Simulation summary

orthorhombic ordered K0.5Na2.5P (Immm) by HSE => computed energy gap 0.49 eV
sodium-doped ZnO with a dopant concentration of 10^16.7 cm⁻³, grown at 725 °C with anion share 1 and a hydrogen partial pressure of 10^−2 bar by our DFT code (r2SCAN) (remark: hydrogen from H2 or its compound with the anion, whichever gives it the lower chemical potential) => 300 K Fermi level 0.226 eV, acceptor ionisation energy 0.234 eV, log10 dopant solubility [cm^-3] 20.21, supersaturation of the dopant -1.16 eV
BCl3 reacting at 200°C by B3LYP-D3(BJ) saddle energies with OrbMol vibrations in transition-state theory => base-10 logarithm of the selectivity for oxide -4.31
zinc-doped GaAs with a dopant concentration of 10^19.3 cm⁻³, annealed at 550 °C after growth at 720 °C, an anion share of 0.45 and a hydrogen partial pressure of 10^−1 bar by our DFT code (r2SCAN) => log₁₀ of the valence-band hole concentration in cm⁻³ 19.30, acceptor ionisation energy 0.0222 eV, supersaturation of the dopant -0.536 eV
orthorhombic Ag2SeO4 (Fddd), hydrogen at an interstitial site (H_i) by r2SCAN, against HSE06's band edges => position of the defect's donor level below E_CBM 0.68 eV, interstitial hydrogen acceptor energy EA − EV 1.51 eV, distance of the deepest charge transition level from the closer band edge 0.68 eV
tetragonal Th2N2Te(001) surface (I4/mmm) by HSE06, with the vacuum from r2SCAN => electron affinity (EA) from the HSE06 hybrid functional 3.84 eV, IP_HSE06 6.21 eV
Be-doped GaSb (10^20.7 cm⁻³) grown at 700 °C with an anion share of 0.8 by our DFT code (r2SCAN) => log₁₀ of the valence-band hole concentration in cm⁻³ 20.70, log10 dopant solubility [cm^-3] 20.58
K2NaBiBr6 (P21/c) by r²SCAN => magnetization M 0.00 μB per atom
mercury in Al12Ga22In2N36 by VASP (PBE+U) => h⁺ capture barrier 0.323 eV, radiative electron capture rate constant 0.279 10⁻¹³ cm³/s
Cu: the Cu(100) surface with 1 O and 1 H added, structure 9e89f5 by our DFT code (PBEsol) => energy referenced to the starting point -0.48 eV
PbGeTeO6 (P312) by r2SCAN+rVV10 => enthalpy of formation -1.50 eV per atom
DyMnSi (Pnma), (101) surface by r²SCAN => E_surf 1.33 J m⁻²